Simulation summary

Compound & Case & Method & Remark & E_form (ref. Ru(s), CH4(g), H2(g)) [eV] \\
\hline
Ru(cyclo[C(CH(CH3)2)CHCHC(CH2)CHCH])(tmm) adsorbed on Ru(0001) & tmm: trimethylenemethane & rev-vdW-DF2 & this method missed its lab check & 9.94 \\